DFT results

PBEsol+D3(BJ) gives the (001) face of Li3Mg2 (space group C2/m) (8.9 Å slab) (remark: doubtful: it includes the strain energy of another functional's geometry) an E_surf of 0.94 J/m2.

DFT-r2SCAN predicts that Ge substituting for B (site 1 of 4) in AlGaB4N6 (space group Pm) (1 in 8) has a calculated largest eigenvalue gap in the neighborhood of the Fermi level of 1.075 eV and a calculated HOMO-LUMO energy gap ΔEHL of 0.017 eV.

DFT (LDA) gives InAl2GaO6 (space group R3) a volume per atom of 9.5 Å³/atom.

optB86b-vdW gives Cl substituting for Te in ThGeTe (space group I4/mmm) (1 in 10) (remark: doubtful) a density of states within about 0.4 eV of the Fermi energy of 0.281 states/eV per atom.

DFT (LDA) gives the (110) face of IrSbS (space group Pmn21) (12.1 Å slab) an E_surf of 1.21 J/m2.

DFT-PBE predicts that Si2Ge5C (space group P-42m) has a calculated band gap of 0.00 eV.

rev-vdW-DF2 gives a freestanding sheet of Sn2SSe3 (space group Pm) (1 ML) (remark: doubtful) an electron affinity of 5.53 eV.

DFT-HSE06 predicts that the (110) surface of alpha-CsCl (space group Pm-3m) (5.6 Å film) has an ionization potential (IP) of 6.36 eV. In experiments on CsCl (Pm-3m), the ionisation energy is 7.71 eV (photoelectric threshold).

MACE-MPA-0 (machine-learned potential) gives a neutral phosphorus-site vacancy in Al3GaP4 (space group P-43m) (32-site supercell, all Δμ = 0 relative to the elemental phases) a formation energy of 3.22 eV.

DFT-PBE predicts that the (11-20) surface of In2AlP2As (space group P3m1) (4.2 Å film) has an average nearest-neighbour interatomic distance of 2.438 Å, a film thickness t from the outermost nuclear positions of 2.967 Å and a shortest interatomic contact of 2.308 Å.

PBE+D3 predicts that the (11-20) face of CdHgSeTe (space group P3m1) (11.4 Å slab) (remark: doubtful: it includes the strain energy of another functional's geometry) has an E_surf of 0.26 J/m2.

DFT-PBE predicts that the (110) face of LuScP2 (space group P4/mmm) (5.4 Å slab) has an average nearest-neighbour interatomic distance of 2.659 Å, a film thickness t from the outermost nuclear positions of 2.972 Å and a shortest interatomic contact of 2.600 Å.

DFT-PBEsol gives a neutral H interstitial in MnS (space group R-3m) (28-atom cell, Mn-rich) a formation energy of 1.35 eV.

HSE06@PBE predicts that the (010) face of SnGeSTe (space group Cm) (6.3 Å slab) has an electron affinity of 4.01 eV.

HSE06@PBE predicts that the (010) surface of InAlPAs (space group Cc) (4.1 Å film) has an ionization potential (IP) of 5.95 eV.

DFT-HSE06 predicts that the (11-20) surface of CuPt-ordered In2PAs (space group R3m) (8.4 Å film) has a calculated minimum direct energy gap of 1.776 eV.

DFT-PBEsol predicts that a thin (110)-oriented layer of PbSnTe2 (parent-cubic {100} orientation, with a thickness of about 10 Å) has an ionization potential (IP) of 4.09 eV.

DFT-PBE gives the (110) face of RuRhAgAl (space group F-43m) (6.6 Å slab) a density of states within about 0.2 eV of the Fermi energy of 1.261 states/eV per atom.

BLYP predicts that Fe2NiPt5 (space group I4/mmm) (remark: doubtful: it includes the strain energy of another functional's geometry) has a ΔHf of -0.12 eV/atom.

DFT-r2SCAN gives magnesium metagermanate (MgGeO3) (space group C2/m) (remark: doubtful) a reciprocal of the direction-averaged inverse hole effective mass of 3.024 m0.

DFT-PBEsol gives CoCuAl (space group F-43m) a density of states within about 0.2 eV of the Fermi energy of 0.851 states/eV per atom, an average Fermi velocity of 3.002 10⁵ m/s, a polycrystalline shear modulus in the Voigt-Reuss-Hill approximation of 11.28 GPa, a VRH-averaged elastic modulus E of 32.94 GPa, an elastic stiffness c11 of 151.6 GPa and an elastic stiffness c12 of 134.0 GPa.

DFT (LDA) gives the (001) face of B20 cobalt monosilicide (4.4 Å slab) (remark: doubtful: it includes the strain energy of another functional's geometry) an E_surf of 2.30 J/m2.

DFT-PBE predicts that a freestanding sheet of Hf6Se10TeS has an enthalpy of mixing from the two-dimensional end members Hf3Se5Te and Hf3Se5S of the same structure type of -0.324 meV per atom.

r²SCANh gives a neutral indium-site vacancy in Al3InN4 (space group P-43m) (32-site supercell) a calculated largest eigenvalue gap in the neighborhood of the Fermi level of 1.425 eV, a calculated HOMO-LUMO energy gap ΔEHL of 1.393 eV, a net magnetic moment of the simulation cell (spin only) of 3 μ_B and a maximum site-projected spin moment of 0.489 μ_B.